DFT results

At the RS-DDH level, orthorhombic Cl (space group Cmce, orthorhombic) (at a pressure of 1.5 GPa) shows a computed energy gap of 5.20 eV.
According to MS2, tetragonal Ba2Mg4PbSn3 (space group P-4m2, tetragonal) has an average volume per atom of 29.2 Å^3/atom.
At the PET-OMat-S (machine-learned potential) level, orthorhombic Ta3Nb2W3 (space group Immm, orthorhombic) shows an enthalpy of formation of -0.06 eV per atom.
At the CHGNet 0.3.0 (machine-learned potential) level, Pb2MnWO6 (space group Fm-3m) shows a lowest optical phonon frequency at Γ (imaginary shown as negative) of -176.9 cm^-1.